crystal  symmetry  system  method  remark  substitutional energy [eV]
WRb3O3F3  R3  As dopant on an O site, on 1 of 9 sublattice sites  hybrid DFT (HSE06)  -  5.4
PtPdAl  Pnma  Zn substituting for Al, 1 in 8  DFT (r2SCAN)  -  1.2
GeS2  Fdd2  Sn dopant on a Ge site (site 1 of 2), on 1 of 12 sublattice sites  DFT (PBEsol)  -  0.0
AlAsO4  Cmmm  F dopant on an O site (next to 2 Al and 1 As), on 1 of 32 sublattice sites  r2SCAN+rVV10  -  0.6
AlCo2U2  P4/mbm  Fe dopant on a Co site, on 1 of 12 sublattice sites  DFT (PBEsol)  -  -0.1
SnIn2Ni6Sb  P-6m2  Co dopant on a Ni site (next to 2 In, 6 Ni and 3 Sb), on 1 of 24 sublattice sites  hybrid DFT (HSE06)  -  1.1
Al2MnSi  P63/mmc  Zn dopant on an Al site, on 1 of 16 sublattice sites  MACE-MPA-0 (machine-learned potential)  -  0.4
Ti2CN  P3m1  Sn dopant on a Ti site (site 1 of 6), on 1 of 24 sublattice sites  r2SCAN+SOC  doubtful: it includes the strain energy of another functional's geometry  6.7
m-ZrO2  -  Ce dopant on a Zr site, on 1 of 8 sublattice sites  r2SCAN+rVV10  doubtful: it includes the strain energy of another functional's geometry  0.9
InNi2Mg  P4/mmm  Li dopant on a Mg site, on 1 of 8 sublattice sites  SevenNet-0 (machine-learned potential)  -  0.3
NiSr2Si3  Pmm2  Co dopant on a Ni site, on 1 of 4 sublattice sites  DFT (PBEsol)  -  0.6
GaCo2Sc3  P4/mmm  Mn dopant on a Co site, on 1 of 8 sublattice sites  MACE-MPA-0 (machine-learned potential)  -  0.9
Cu4Ca2GeAs3  C222  P dopant on an As site (4-fold site), on 1 of 9 sublattice sites  DFT (LDA)  doubtful: it includes the strain energy of another functional's geometry  -0.1
tau-AlMn  P4/mmm  Ga dopant on an Al site, on 1 of 16 sublattice sites  hybrid DFT (HSE06)  doubtful  0.1
kesterite SnZnCu2S4  -  As dopant on a Zn site, on 1 of 4 sublattice sites  MACE-MPA-0+D3(BJ) (machine-learned potential)  -  2.7
MgLaSn  P63/mmc  Ag substituting for Mg, 1 in 12  DFT (r2SCAN)  -  -0.1
wurtzite CdSe  P63mc  Sn substituting for Se, 1 in 18  r2SCAN+D3(BJ)  doubtful: it includes the strain energy of another functional's geometry  3.7
KAg3ZrSe4  P-43m  Br substituting for Se, 1 in 16  DFT (r2SCAN)  doubtful  1.1
Hf2Ge  I4/mcm  La dopant on a Hf site, on 1 of 16 sublattice sites  WC  doubtful: it includes the strain energy of another functional's geometry  1.6
Sn4Cu3AgNi8  P4/mmm  Sb dopant on a Sn site (next to 4 Ag, 2 Cu and 8 Ni), on 1 of 8 sublattice sites  DFT (LDA)  doubtful: it includes the strain energy of another functional's geometry  0.1
TaWMo4Al2  R-3m  Hf substituting for Ta, 1 in 4  hybrid DFT (HSE06)  -  0.8
BiInPt5  P4/mmm  Sb dopant on a Bi site, on 1 of 4 sublattice sites  DFT (PBEsol)  -  -0.9
chalcopyrite GaAgTe2  -  Ni dopant on an Ag site, on 1 of 8 sublattice sites  DFT (r2SCAN)  -  0.6
fergusonite LaNbO4  C2/c  Lu substituting for Nb, 1 in 4  DFT (r2SCAN)  -  3.8